Simulation summary

Task: estimate the r²SCAN+rVV10 result for H-adsorbed GaAs(110) (θ = 8.9 H/nm², initially adsorbate-free surface) (1.35 nm² cell).
Answer: mean Bader charge (added H bonded to 1 Ga) -0.35 e and mean H-Ga bond length (added H bonded to 1 Ga) 1.553 Å

Task: estimate the r²SCAN+rVV10 result for initially bare CoSi2(111), ending in a Si-Co-Si trilayer, after adsorbing 0.9 I per nm² (1.10 nm² cell).
Answer: mean Bader charge (added I bonded to 1 Co and 1 Si) -0.29 e, mean I-Co bond length (added I bonded to 1 Co and 1 Si) 2.644 Å and mean I-Si bond length (added I bonded to 1 Co and 1 Si) 2.638 Å

Q: What does r²SCAN+rVV10 give for pristine rutile GeO2(110) after adsorption of 8.4 HCl/nm² (1.07 nm² cell) (remark: sensitive to the slab's thickness)?
A: The mean Bader charge (added H bonded to 1 O) is 0.64 e and the mean H-O bond length (added H bonded to 1 O) is 1.009 Å.

Task: estimate the r²SCAN+rVV10 result for the clean Pd(111) surface after uptake of 3.8 Cl atoms/nm² (0.79 nm² cell) (remark: its electronic state is in doubt; r2SCAN+rVV10's magnetism here may be an artefact).
Answer: mean Bader charge (added Cl bonded to 3 Pd, in an fcc hollow) -0.40 e and mean Cl-Pd bond length (added Cl bonded to 3 Pd, in an fcc hollow) 2.444 Å

Task: estimate the r²SCAN+rVV10 result for the clean Co(0001) surface after uptake of 4.8 Cl atoms/nm² (0.63 nm² cell).
Answer: mean Bader charge (added Cl bonded to 3 Co, in an hcp hollow) -0.55 e and mean Cl-Co bond length (added Cl bonded to 3 Co, in an hcp hollow) 2.343 Å

Task: estimate the r²SCAN+rVV10 result for a rearranged form of bare monoclinic ZrO2(001), after replacing 11.2 O per nm² by S (1.07 nm² cell) (remark: a rebuilt layer, which a real surface needn't reach).
Answer: mean Bader charge (added S bonded to 3 Zr) -1.08 e and mean S-Zr bond length (added S bonded to 3 Zr) 2.580 Å

Q: What does r²SCAN+rVV10 give for hydroxylated MgO(111) (13.1 bridging OH/nm²) after OH → F exchange at 9.8 sites per nm² (0.92 nm² cell)?
A: The mean Bader charge (added F bonded to 3 Mg) is -0.91 e and the mean F-Mg bond length (added F bonded to 3 Mg) is 1.972 Å.

Task: estimate the r²SCAN+rVV10 result for F-adsorbed InP(110) (θ = 2.7 F/nm², initially adsorbate-free surface) (1.47 nm² cell) (remark: a rebuilt layer, which a real surface needn't reach).
Answer: mean Bader charge (added F bonded to 1 In) -0.73 e and mean F-In bond length (added F bonded to 1 In) 1.953 Å